PtAl(110) grown on Y2C3(110); r2SCAN+rVV10; work of interfacial separation 2.90 J m⁻²; shortest film–substrate distance 2.05 angstrom; work function of PtAl minus that of Y2C3 1.91 eV
Ag(111) on a PoO2(111) substrate; r2SCAN+rVV10 with HSE06 band edges (remark: this method failed a lab check: a barrier's change between two metals on one substrate); Schottky barrier height for holes 2.56 eV
AgNbO3/NaNbO3 on KSbO3(001); a dielectric-dependent hybrid with spin–orbit coupling; barrier height for holes going from AgNbO3 to NaNbO3 0.686 eV; computed E_g(AgNbO3) 2.27 eV; computed E_g(NaNbO3) 3.24 eV
Ag2F(10-10) grown on AlAs(110); r2SCAN+rVV10; shortest film–substrate distance 1.75 angstrom; interfacial dipole -0.299 eV
Pb(100) grown on CuS2(100); r2SCAN+rVV10; work of interfacial separation 0.788 J m⁻²; shortest film–substrate distance 2.87 angstrom; work function of Pb minus that of CuS2 -1.46 eV
P-4m2 AlInAs2(100) [zincblende (110)] on I4/mmm Rb2CaH4(001); r2SCAN+rVV10; work of interfacial separation 0.415 J m⁻²; shortest film–substrate distance 1.80 angstrom; interfacial dipole 2.51 eV
SrCu2O2 (I41/amd); HSE06; computed E_g (direct) 3.19 eV; computed E_g^SOC 3.14 eV; vs measured: band gap 3.3 eV (298 K), optical gap 3.3 eV (tetragonal, direct, approximate)
YB12(110) on a ScPdSb(110) substrate; r2SCAN+rVV10 with HSE06 band edges (remark: this method failed a lab check: a barrier's change between two metals on one substrate); Schottky barrier height for electrons 0.289 eV; Schottky barrier height for holes 0.111 eV
Pt3Pd on amorphous ZrO2; r2SCAN with HSE06 band edges (remark: a learned potential made the glass; doubtful); Schottky barrier height for holes 2.81 eV
Au(111) grown on SnNb2O6(11-1), fit 2; r2SCAN+rVV10 (remark: this method failed a lab check: work of separation); work of interfacial separation 0.600 J m⁻²
LaS(100) grown on cubic CdS(100); r2SCAN+rVV10; shortest film–substrate distance 2.77 angstrom; interfacial dipole -4.51 eV
InxGa1−xAs (x = 0.1875)/AlxGa1−xAs (x = 0.0625) heterostructure, strained to GaAs (001); HSE06 with spin–orbit coupling; barrier height for electrons going from In0.1875Ga0.8125As to Al0.0625Ga0.9375As 0.226 eV; barrier height for holes going from In0.1875Ga0.8125As to Al0.0625Ga0.9375As 0.113 eV; computed E_g(In0.1875Ga0.8125As) 1.03 eV; computed E_g(Al0.0625Ga0.9375As) 1.37 eV
1T'-MoTe2(001) grown on AlGaN2(010) [wurtzite (10-10)]; r2SCAN+rVV10; shortest film–substrate distance 3.07 angstrom; interfacial dipole -0.284 eV
film of BaTiSi3O9(0001) on InGaO3(10-10), fit 2; r2SCAN+rVV10 with HSE06 band edges; barrier height for holes going from BaTiSi3O9 to InGaO3 0.137 eV; barrier height for electrons going from InGaO3 to BaTiSi3O9 1.91 eV
SnTe(100) grown on SnO2(100); r2SCAN+rVV10; work of interfacial separation 0.622 J m⁻²; shortest film–substrate distance 2.13 angstrom; interfacial dipole -1.53 eV
WSTe/WSe2 heterobilayer; r2SCAN+rVV10 with HSE06 band edges (remark: this method failed a lab check: barrier for holes); barrier height for holes going from WSe2 to WSTe -0.569 eV
Fm-3m TiN(100) on I4122 CdAs2(110); r2SCAN+rVV10 with HSE06 band edges (remark: this method failed a lab check: a barrier's change between two metals on one substrate); Schottky barrier height for electrons 0.115 eV; Schottky barrier height for holes 0.795 eV
P63/mmc Hf(10-11) on Pnma LaInO3(100); r2SCAN+rVV10 (remark: this method failed a lab check: work of separation); work of interfacial separation 3.78 J m⁻²
film of BeO(10-10) on PrN(100); r2SCAN+rVV10 with HSE06 band edges (remark: 4f levels left out); barrier height for holes going from BeO to PrN -3.63 eV; barrier height for electrons going from PrN to BeO 5.54 eV
rhombohedral Zn2InSbO6 (R3); r²SCAN; theoretical density 6.79 g/cm³; decomposition energy (negative if stable) 13 meV/atom; cohesive energy (E_coh) 4.17 eV per atom
Dy(10-11) on a Zr2N2S(10-10) substrate, fit 2; r2SCAN+rVV10 with HSE06 band edges (remark: this method failed a lab check: a barrier's change between two metals on one substrate; 4f levels left out); Schottky barrier height for electrons 0.0559 eV; Schottky barrier height for holes 1.38 eV
orthorhombic Zr4BN (Imma); r²SCAN; first-stage gravimetric Mg uptake capacity 9.4 %
W/AlGaAs2(110); r²SCAN; energy per unit interface area 1.89 J m⁻²
film of BAs(110) on PbTe(100); r2SCAN+rVV10 with HSE06 band edges; barrier height for holes going from BAs to PbTe 0.347 eV; barrier height for electrons going from PbTe to BAs 1.72 eV